When AlGeSe (No. 166) is calculated with r2SCAN+rVV10, the calculated band gap Eg is 1.08 eV.
When the (1 3 1) surface plane of hafnium aluminum oxide Hf3AlO (No. 63) is calculated with DFT (r2SCAN), the γ_surf is 1.95 J/m^2.
When ZnNi2O4 (I41/amd) is calculated with DFT (r2SCAN), the V/N is 9.8 Å³/atom.
When intermetallic MnRhAl2 (No. 123) is calculated with r2SCAN+DMFT at 600 K with a fixed double counting, the DMFT luminous transmittance of a 10 nm thick metallic film is 27 %, the paramagnetic gap from the DMFT optics calculation is 0.0 eV, the DMFT optical conductivity integrated up to 0.5 eV, normalized to the band-structure value is 57 %, the α_DMFT(λ = 5000 nm) is 24.8 per μm, the 5000 nm optical reflectivity within DMFT is 82 % and the DMFT solar absorptance of a flat surface is 45.1 %.
When Hf2Zr2N3 (C2/m) is calculated with the bands' velocities (r2SCAN, with PBEsol's spin-orbit correction), the bare plasma frequency from the r2SCAN functional, after any correction for spin-orbit effects is 4.06 eV.
When Ag2HgSiO4 (No. 42) is calculated with r2SCAN+rVV10 with independent particles and HSE06's gap, at long wavelengths, the IPA birefringence Δn(0) in the static limit is 0.116 and the long-wavelength refractive index (IPA) is 2.12.
We ran DFT (r2SCAN) on the barium yttrium zinc oxide Ba2Y2Zn8O13 (No. 1) and found that its G-modulus is 34 GPa and its Young's modulus E is 94 GPa.
We ran r2SCAN, at 300 K with vibrations on intermetallic CrZn5 (No. 65) and found that its V(300 K) from r2SCAN with phonon contributions is 14.47 Å³/atom.
When rocksalt cadmium(II) sulfide is calculated with hybrid DFT (HSE06), the total magnetic moment per atom is 0.00 μ_B/atom.
We ran DFT (r2SCAN) on the zirconium aluminum nitride Zr5Al3N (No. 193) and found that its total magnetic moment per atom is 0.00 μ_B/atom.
We ran DFT (r2SCAN) on the gold indium selenide AuInSe2 (No. 9) and found that its G-modulus is 9 GPa and its Young's modulus E is 24 GPa.
We ran DFT (r2SCAN) on intermetallic MgNi12Al3 (No. 123) and found that its intermediate principal plasma energy normalized to the largest is 1, its flat-surface solar absorptance is 34 %, its luminous transmittance in daylight (10 nm film) is 20 %, its LSPR quality factor −ε′/ε″ (λ = 800 nm) is 0.263, its optical reflectivity at a wavelength of 800 nm is 68 % and its reflectivity difference ΔR between polarisations at λ = 800 nm is 1 points.
When the (1 1 1) surface plane of zirconium cadmium oxide Zr3CdO (No. 221) is calculated with DFT (r2SCAN), the E_vac − EF is 4.15 eV.
When intermetallic MgTiIn2 (No. 123) is calculated with DFT (PBEsol), the formation energy is -0.17 eV/atom.
We ran r2SCANh on Sr6ScAl(BO3)6 (No. 148) and found that its formation energy is -3.16 eV/atom.
We ran r2SCAN+U on Cu2NiSiO5 (No. 1) and found that its G-modulus is 44 GPa and its Young's modulus E is 115 GPa.